[r2SCAN+U, harmonic] BeCo2O4 (Fd-3m): lowest optical phonon frequency at Γ from r2SCAN+U (negative if imaginary) = 263 cm-1, highest zone-centre mode frequency from r²SCAN+U, neglecting LO–TO splitting = 719 cm-1, lowest phonon frequency at cell-doubling wave vectors (r2SCAN+U, negative if imaginary) = 162 cm-1, lowest phonon frequency ω_min in r2SCAN+U (negative if imaginary, otherwise set to 0) = 0 cm-1, maximum phonon frequency (r2SCAN+U) = 799 cm-1, r²SCAN+U mean phonon frequency ⟨ω⟩ = 509 cm-1
[r2SCAN+U, harmonic] rutile titanium dioxide (P4_2/mnm): lowest optical phonon frequency at Γ from r2SCAN+U (negative if imaginary) = 109 cm-1, highest zone-centre mode frequency from r²SCAN+U, neglecting LO–TO splitting = 811 cm-1, lowest phonon frequency at cell-doubling wave vectors (r2SCAN+U, negative if imaginary) = 76 cm-1, lowest phonon frequency ω_min in r2SCAN+U (negative if imaginary, otherwise set to 0) = 0 cm-1, maximum phonon frequency (r2SCAN+U) = 821 cm-1, r²SCAN+U mean phonon frequency ⟨ω⟩ = 381 cm-1 [experiment: highest zone-centre phonon = 826 cm⁻¹ (rutile, Raman-active B2g mode)]
[r2SCAN+U, harmonic] Pt2CrO6 (Pmn2_1): lowest optical phonon frequency at Γ from r2SCAN+U (negative if imaginary) = 53 cm-1, highest zone-centre mode frequency from r²SCAN+U, neglecting LO–TO splitting = 725 cm-1, lowest phonon frequency at cell-doubling wave vectors (r2SCAN+U, negative if imaginary) = 34 cm-1, lowest phonon frequency ω_min in r2SCAN+U (negative if imaginary, otherwise set to 0) = 0 cm-1, maximum phonon frequency (r2SCAN+U) = 728 cm-1, r²SCAN+U mean phonon frequency ⟨ω⟩ = 418 cm-1
[harmonic phonons (r2SCAN+U, with PBE+U's Born charges)] MoO (P42/mmc): lowest optical phonon frequency at Γ from r2SCAN+U (negative if imaginary) = 110 cm-1, highest zone-centre mode frequency from r²SCAN+U, neglecting LO–TO splitting = 624 cm-1, lowest phonon frequency at cell-doubling wave vectors (r2SCAN+U, negative if imaginary) = 44 cm-1, lowest phonon frequency ω_min in r2SCAN+U (negative if imaginary, otherwise set to 0) = 0 cm-1, maximum phonon frequency (r2SCAN+U) = 649 cm-1, r²SCAN+U mean phonon frequency ⟨ω⟩ = 304 cm-1